{"compound": "reaction H2O2* → 2 OH* on Rh(111) precovered with 1.3 hfac per nm²", "system": "1.57 nm² cell, hfac: hexafluoroacetylacetonate", "method": "harmonic transition-state theory on optB88-vdW//rev-vdW-DF2", "remark": "the same calculation in rev-vdW-DF2 missed its lab check on clean surfaces' barriers; the saddle is mainly another motion than the bond's breaking", "log10 of the backward rate constant in s⁻¹ (300 °C, per site at unit coverages)": -11.3}
{"compound": "elementary step Ir(cyclo[C(CH2)CHCHCHCH])(ads) → Ir(ads) + cyclo[C(CH2)CHCHCHCH](ads) on the Ir(100) surface", "method": "harmonic transition-state theory on optB88-vdW//rev-vdW-DF2", "remark": "the same calculation in rev-vdW-DF2 missed its lab check on barriers", "log10 of the backward rate constant in s⁻¹ (300 °C, per site at unit coverages)": 0.3}
{"compound": "the reaction MoCp2Cl2* + Al(CH3)2* → MoCp2Cl* + Al(CH3)2Cl* on Mo(110)", "method": "harmonic transition-state theory on rev-vdW-DF2", "remark": "this method missed its lab check on barriers; an adsorbate's ring lies on the surface, and has nearly left its metal; only an estimate, as no saddle converged", "log10 of the backward rate constant in s⁻¹ (300 °C, per site at unit coverages)": -21.7}
{"compound": "reaction SiH* → H* + Si* on Si-terminated Mo3Si(110) precovered with 8.9 C per nm²", "system": "slab cell with a surface area of 1.35 nm²", "method": "harmonic transition-state theory on r²SCAN+rVV10//rev-vdW-DF2", "remark": "the same calculation in rev-vdW-DF2 missed its lab check on clean surfaces' barriers; the surface itself rearranges; the layer rearranges into a higher form than its reference, and a lower one may exist; an adsorbed atom has sunk below the surface; an adsorbed state may be short-lived; the barrier may be far too high, as the path may not begin at the reactant's lowest pose; may include a further rebuilding of the surface", "log10 of the backward rate constant in s⁻¹ (300 °C, per site at unit coverages)": 2.9}
{"compound": "the reaction CH2C(CH)NH* → CH2C(CH)N* + H* on Al/Cu-terminated θ-CuAl2(101)", "method": "harmonic transition-state theory on RPBE//rev-vdW-DF2", "log10 of the backward rate constant in s⁻¹ (300 °C, per site at unit coverages)": 0.7}
{"compound": "[CH3][N]1[Si]2[N]([CH3])[C]12[CH3]* → cyclo[C(CH3)N(CH3)SiN(CH3)]* on ruthenium (10-11)", "method": "harmonic transition-state theory on rev-vdW-DF2", "remark": "this method missed its lab check on barriers; further bonds break past the saddle", "log10 of the backward rate constant in s⁻¹ (300 °C)": 11.7}
{"compound": "reaction Ni(iPr-amd)2* → Ni(iPr-amd)* + iPr-amd* on Ni/Si-terminated NiSi(010) (axes b < a < c)", "system": "iPr-amd: N,N'-diisopropylacetamidinate", "method": "harmonic transition-state theory on rev-vdW-DF2", "remark": "this method missed its lab check on barriers", "log10 of the backward rate constant in s⁻¹ (300 °C, per site at unit coverages)": -15.3, "log10 of the reaction probability per collision from the gas (300 °C)": 0.0}
{"compound": "reaction Ti(N(CH3)2)3(Cp)* → Ti(N(CH3)2)3* + (Cp)* on Si/Ti-terminated C54-TiSi2(131) (axes a < b < c)", "method": "harmonic transition-state theory on rev-vdW-DF2", "remark": "this method missed its lab check on barriers", "log10 of the backward rate constant in s⁻¹ (300 °C, per site at unit coverages)": -12.2, "log10 of the reaction probability per collision from the gas (300 °C)": 0.0}